{"compound": "substrate-free Hf₀.₅Zr₀.₅O₂ film with a thickness of 8 cation layers, cut parallel to the (101) plane of the polar Pca21 crystal", "system": "c-axis polarization, plane-by-plane Hf/Zr alternation, top and bottom each with 1 NH in place of O per 37 Å² cell", "method": "r2SCAN+rVV10", "remark": "not checked against measurements", "cation-plane spacing d(1–2), numbered inwards from the face at the positive end of the polarisation [Å]": 1.370, "cation-plane spacing d(2–3), numbered inwards from the face at the positive end of the polarisation [Å]": 2.030, "cation-plane spacing d(3–4), numbered inwards from the face at the positive end of the polarisation [Å]": 1.747, "cation-plane spacing d(4–5), numbered inwards from the face at the positive end of the polarisation [Å]": 1.848, "cation-plane spacing d(5–6), numbered inwards from the face at the positive end of the polarisation [Å]": 1.849, "cation-plane spacing d(6–7), numbered inwards from the face at the positive end of the polarisation [Å]": 1.910}
{"compound": "isolated slab with 3 metal-atom layers built from bulk antipolar Pbca HfO₂ in the (211) orientation", "system": "10.0 x 5.2 x 5.0 Å reference cell for hkl, uncovered surfaces", "method": "r2SCAN+rVV10", "remark": "not checked against measurements", "cation layer 1–2 spacing (surface layer = 1, avg. of both sides) [Å]": 2.945}